Calculated properties

At the DD-PBE0 on HSE06 geometries level, Pt on Si's site next to S on Si's site in diamond cubic Si (space group Fd-3m) (charge -1, spin 1/2, about Cs symmetry, nucleus: Si with 3 Si at 2.34 to 2.52 Å, 1 S at 2.66 Å and 1 Pt at 2.79 Å, 2.79 Å from the atom with the most spin) (remark: this charge is never the stable one; the isotropic part lacks core polarization) shows an isotropic ²⁹Si hyperfine coupling a of 11.6 MHz and an axial ²⁹Si hyperfine coupling b (A∥ = a + 2b) of 0.25 MHz.
At the HSE06 level, the S_C–Va_Si center in 4H-CSi (4H polytype, charge -1, spin 1/2, on the hexagonal site of C and the quasi-cubic site of Si, about C1 symmetry, nucleus: Si with 4 C at 1.84 to 1.91 Å, 1.84 Å from the atom with the most spin) (remark: the isotropic part lacks core polarization) shows an isotropic ²⁹Si hyperfine coupling a of 34.1 MHz and an axial ²⁹Si hyperfine coupling b (A∥ = a + 2b) of 0.65 MHz.